{"compound": "MgO2Zn", "space_group": "Pmn21, #31", "system": "Zn-site Cu (CuZn), 1-in-8 replacement", "method": "PBE", "total magnetization of the cell [μB]": 1, "largest local magnetic moment (spin contribution) [μB]": 0.595}
{"compound": "GaAlO3", "space_group": "R3", "system": "N substituting for O (site 2 of 2), 1 in 24", "method": "PBEsol", "total magnetization of the cell [μB]": 0.999, "largest local magnetic moment (spin contribution) [μB]": 0.496}
{"compound": "B2 CoSi", "system": "Co-site Pt (PtCo), doped with 25% platinum", "method": "LDA", "total magnetization of the cell [μB]": 0.108, "largest local magnetic moment (spin contribution) [μB]": 0.035}
{"compound": "In4Se3S", "system": "Cd substituting for In (site 4 of 4) in a sheet, 12.5% Cd", "method": "r2SCAN", "total magnetization of the cell [μB]": 1, "largest local magnetic moment (spin contribution) [μB]": 0.130}
{"compound": "Ge6Si5Sn", "space_group": "Cm, #8", "system": "neutral missing Ge atom (VGe) (site 4 of 6), simulation box of 36 atoms", "method": "PBEsol", "remark": "doubtful", "total magnetization of the cell [μB]": 0.111, "largest local magnetic moment (spin contribution) [μB]": 0.014}
{"compound": "MoO3-II", "system": "Mo-site vanadium, 1-in-8 replacement", "method": "r2SCAN", "remark": "doubtful: the moment doesn't fit the electron count, so bands are partly filled on this k-mesh", "total magnetization of the cell [μB]": 0.552, "largest local magnetic moment (spin contribution) [μB]": 0.113}
{"compound": "GaInSSe", "space_group": "R3m, #160", "system": "S-site I (IS) (next to 3 In), 1-in-8 replacement", "method": "LDA", "remark": "doubtful: the moment doesn't fit the electron count, so bands are partly filled on this k-mesh", "total magnetization of the cell [μB]": 0.559, "largest local magnetic moment (spin contribution) [μB]": 0.035}
{"compound": "AlCdInO4", "space_group": "R3m, #160", "system": "neutral missing In atom (VIn), simulation box of 28 atoms", "method": "PBE", "total magnetization of the cell [μB]": 3, "largest local magnetic moment (spin contribution) [μB]": 0.266}
{"compound": "HfS2Se2Sn", "space_group": "P3m1, #156", "system": "Sn-site In (InSn), 1-in-4 replacement", "method": "rev-vdW-DF2", "remark": "doubtful: the moment doesn't fit the electron count, so bands are partly filled on this k-mesh", "total magnetization of the cell [μB]": 0.779, "largest local magnetic moment (spin contribution) [μB]": 0.080}
{"compound": "cubic O3SrTi", "system": "neutral missing Sr atom (VSr), simulation box of 40 atoms", "method": "PBE", "total magnetization of the cell [μB]": 0.091, "largest local magnetic moment (spin contribution) [μB]": 0.004}
{"compound": "Al5GaP6", "space_group": "Cm, #8", "system": "P-site Sn (SnP) (site 2 of 6), 1-in-18 replacement", "method": "PBE", "remark": "doubtful: the moment doesn't fit the electron count, so bands are partly filled on this k-mesh", "total magnetization of the cell [μB]": 0.775, "largest local magnetic moment (spin contribution) [μB]": 0.171}
{"compound": "Al2GaN3", "space_group": "R3, #146", "system": "Ga-site Sn (SnGa) (site 1 of 2), 1-in-8 replacement", "method": "LDA", "remark": "doubtful", "total magnetization of the cell [μB]": 0.481, "largest local magnetic moment (spin contribution) [μB]": 0.071}